otherwise hydrogen-terminated Si(111) surface, band of the Si-H stretch of SiH bonded to three Si (one mode per cell) at the reacting site after the step GeH4(g) → GeH3* + H* (at two neighbouring top atoms (bare Si and bare Si)), 1.2 nm² supercell by GGA-PBEsol (remark: the product may have lower forms) -> mean length of the stretching bonds 1.509 Å
OH-terminated α-Al2O3(0001) with 15.3 bridging OH nm⁻², band of the Si-Cl stretch of Cl bonded to Si (mixed with the motion of the slab's own bonds; one mode per cell) at the reacting site after the step O-H* + SiH2Cl2 → O-SiH2Cl* + HCl, 1.4 nm² supercell by rev-vdW-DF2 (remark: the product may have lower forms) -> mean length of the stretching bonds 2.107 Å